Calculated properties

A 2D sheet of Sn2TeS2Se (space group #8) (1 layer thick) was studied in r2SCAN+rVV10, where its density of states N(E) averaged over approximately E_F ± 0.2 eV equals 0.160 states/eV per atom. Heusler ZrCo2Sn was studied in r2SCAN+rVV10, where its density of states N(E) averaged over approximately E_F ± 0.2 eV equals 0.192 states/eV per atom, its ⟨v_F⟩ equals 5.218 10⁵ m/s, its spin polarization near the Fermi level equals 98.45 % and its largest single-site spin moment (m_max) equals 1.217 μ_B. MoFePtNi (space group #99) was studied in DFT (PBE), where its density of states N(E) averaged over approximately E_F ± 0.2 eV equals 0.841 states/eV per atom, its ⟨v_F⟩ equals 3.156 10⁵ m/s, its spin polarization near the Fermi level equals -32.74 %, its arithmetic mean of the Voigt and Reuss shear moduli equals 108.2 GPa, its E_VRH equals 278.1 GPa and its elastic stiffness constant C11 equals 417.9 GPa. Within DFT (PBE), the (100) surface of Pd2GeSi (space group Pmn21) (3.5 Å film) is found to have a density of states N(E) averaged over approximately E_F ± 0.2 eV of 0.465 states/eV per atom. A (100) slab of C54-titanium disilicide (film 6.0 angstroms in thickness) was studied in DFT-LDA, where its density of states N(E) averaged over approximately E_F ± 0.2 eV equals 0.731 states/eV per atom. The (001) surface of Hf2ZrC3 (space group Immm) (9.9 Å film) was studied in DFT (PBE), where its density of states N(E) averaged over approximately E_F ± 0.2 eV equals 0.324 states/eV per atom. Within DFT (PBE), a (001) thin film of MgAg2 (~10 Å slab cut parallel to {0001} of the hexagonal parent structure, with Hg occupying the outermost Ag sites) (remark: doubtful: the cells may differ in a second way, such as a distortion that only some of them made, so their differences needn't come from the stated change) is found to have a density of states N(E) averaged over approximately E_F ± 0.2 eV of 0.330 states/eV per atom. hexagonal close-packed ruthenium metal was studied in RPBE, where its density of states N(E) averaged over approximately E_F ± 0.2 eV equals 0.818 states/eV per atom and its ⟨v_F⟩ equals 6.680 10⁵ m/s. A 2D sheet of vanadium(III) chloride (space group #148) (1 layer thick) was studied in PBE+D3(BJ), where its density of states N(E) averaged over approximately E_F ± 0.2 eV equals 0.975 states/eV per atom, its spin polarization near the Fermi level equals 100 % and its largest single-site spin moment (m_max) equals 1.791 μ_B. Within DFT-LDA, a 2D sheet of MoAsI (space group #160) (5 layers thick) is found to have a density of states N(E) averaged over approximately E_F ± 0.2 eV of 0.363 states/eV per atom. Within DFT-LDA, a (11-20) slab of TiMoN2 (space group #187) (film 5.7 angstroms in thickness) is found to have a density of states N(E) averaged over approximately E_F ± 0.2 eV of 0.733 states/eV per atom. Within DFT-LDA, a (11-20) slab of ZrMoCN (space group #156) (film 4.5 angstroms in thickness) is found to have a density of states N(E) averaged over approximately E_F ± 0.2 eV of 0.879 states/eV per atom.